DFT results

LiNiO2 (C2/m), (100) surface, 4.8 Å film by PBE => γ_surf 0.64 J m⁻²
Al8Cu4Y (Immm, #71), neutral V_Cu defect, 26-atom cell, chemical potentials of the pure elements by PBE (remark: doubtful: it includes the strain energy of another functional's geometry) => formation energy 0.81 eV
MgAgAs-type PtTiGe, (110) facet, 4.2 Å slab by HSE06 (remark: doubtful: the step to a band edge, which was taken from another method's bands, may not hold here) => calculated min. direct gap 0.725 eV
TiZrC2 (P4/mmm), (110) surface, 11.4 Å film by PBE => average nearest-neighbor distance ⟨dNN⟩ 2.211 Å, slab thickness d between the centres of the outermost atoms 9.179 Å, shortest interatomic distance d_min 2.084 Å
L12 Co3Ta (Pm-3m, #221), (111) facet, 10.4 Å slab by PBEsol => E_vac − EF 5.03 eV
MnNb (R-3m, #166) by PBE => a 2.981 Å, c-axis lattice parameter 11.63 Å, calculated density 8.230 g/cc, average nearest-neighbor distance ⟨dNN⟩ 2.592 Å, shortest interatomic distance d_min 2.592 Å
HfWCo2Si2 (Pmc21), (010) surface, 21.2 Å film by PBE => γ_surf 2.74 J m⁻²
Mg3Si2GeN6 (P31m, #157) by PET-OMAD-S (machine-learned potential) => ΔEf -0.81 eV atom⁻¹
HgCd4Te5 (Imm2, #44) by Stillinger-Weber (force field) => mean atomic volume 33.9 Å3/atom
t-zirconium dioxide, (100) facet, 8.9 Å slab by PBE (remark: doubtful: it includes the strain energy of another functional's geometry) => γ_surf 1.29 J m⁻² [observed: ZrO2 (tetragonal, P42/nmc): mean surface energy 0.9 J/m² (powder, nanostructure, surface enthalpy, nanocrystalline, area from XRD crystallite size, oxide melt solution calorimetry)]
Cd3S2Se (Imm2, #44) by PBEsol => ΔEf -0.60 eV atom⁻¹
SbAsN2, freestanding sheet by PBEsol => valence band maximum below the vacuum level 4.93 eV
AlGaAs2 (Pmn2_1, #31), (100) facet, 8.1 Å slab by r2SCAN => γ_surf 0.78 J m⁻²
Ag2KCsO2 (Immm, #71) by WC (remark: doubtful: it includes the strain energy of another functional's geometry) => mixing energy relative to CsAgO and KAgO in the I4/mmm structure 17.45 meV per atom
ScAlO3 (R3c), neutral O vacancy, 40-atom cell, from the pure elements by LDA (remark: doubtful: it includes the strain energy of another functional's geometry) => formation energy 7.18 eV
palladium (Pd), Ag_Pd defect, 1/27 substitution by PBE => a 3.946 Å, ⟨dNN⟩ (dopant site, 12-fold coordination) 2.797 Å, change in average atomic volume 0.530 %